Computed values

GGA-PBEsol predicts that LaBeSi (space group P6_3/mmc, No. 194) has a logarithmic mean energy of the phonons that couple of 20.3 meV, a London penetration depth without defects of 73 nm, a coherence length without defects of 70 nm, a spread of the superconducting gap over the Fermi surface of 71 % and a product of λ and the phonons' mean square energy of 500 meV².

GGA-PBEsol predicts that Nb5Bi2 (space group I4/mmm, No. 139) has a logarithmic mean energy of the phonons that couple of 12.8 meV, a London penetration depth without defects of 58 nm, a coherence length without defects of 173 nm, a spread of the superconducting gap over the Fermi surface of 74 % and a product of λ and the phonons' mean square energy of 178 meV².

GGA-PBEsol gives La4Mg (space group I4/m, No. 87) a logarithmic mean energy of the phonons that couple of 6.7 meV, a London penetration depth without defects of 83 nm, a coherence length without defects of 25 nm, a spread of the superconducting gap over the Fermi surface of 15 % and a product of λ and the phonons' mean square energy of 77 meV².

GGA-PBEsol predicts that SrRhH3 (space group Pm-3m, No. 221) has a logarithmic mean energy of the phonons that couple of 73.3 meV and a product of λ and the phonons' mean square energy of 1932 meV².

GGA-PBEsol gives LaCoSi2 (space group Cmcm, No. 63) a logarithmic mean energy of the phonons that couple of 16.3 meV, a London penetration depth without defects of 60 nm, a coherence length without defects of 252 nm, a spread of the superconducting gap over the Fermi surface of 50 % and a product of λ and the phonons' mean square energy of 247 meV².

GGA-PBEsol gives ScZrZn2 (space group Fm-3m, No. 225) a logarithmic mean energy of the phonons that couple of 13.1 meV, a London penetration depth without defects of 71 nm, a coherence length without defects of 522 nm, a product of λ and the phonons' mean square energy of 122 meV² and a thermodynamic critical field at 0 K of 7 mT.

GGA-PBEsol predicts that LiRh6B4 (space group P-6m2, No. 187) has a logarithmic mean energy of the phonons that couple of 22.1 meV and a product of λ and the phonons' mean square energy of 281 meV².

GGA-PBEsol gives Ca2Rh3P (space group R-3m, No. 166) a logarithmic mean energy of the phonons that couple of 15.7 meV, a London penetration depth without defects of 62 nm, a coherence length without defects of 248 nm, a spread of the superconducting gap over the Fermi surface of 83 % and a product of λ and the phonons' mean square energy of 181 meV².

r²SCAN predicts that Mg2AlB6 (space group P6/mmm) has a logarithmic mean energy of the phonons that couple of 62.0 meV, a London penetration depth without defects in r2SCAN of 33 nm, a coherence length without defects in r2SCAN of 588 nm, a spread of the superconducting gap over the Fermi surface in r2SCAN of 169 % and a product of λ and the phonons' mean square energy in r2SCAN of 2275 meV².

GGA-PBEsol predicts that Sr2Rh5B4 (space group Fmmm, No. 69) has a logarithmic mean energy of the phonons that couple of 28.0 meV, a London penetration depth without defects of 75 nm, a coherence length without defects of 65 nm, a spread of the superconducting gap over the Fermi surface of 103 % and a product of λ and the phonons' mean square energy of 906 meV².

GGA-PBEsol predicts that Ca2TlPb (space group Fm-3m, No. 225) has a logarithmic mean energy of the phonons that couple of 6.9 meV, a London penetration depth without defects of 37 nm, a coherence length without defects of 1798 nm and a product of λ and the phonons' mean square energy of 48 meV².

GGA-PBEsol gives half-Heusler HfRuSb a logarithmic mean energy of the phonons that couple of 13.9 meV, a London penetration depth without defects of 60 nm, a coherence length without defects of 126 nm, a spread of the superconducting gap over the Fermi surface of 19 % and a product of λ and the phonons' mean square energy of 163 meV².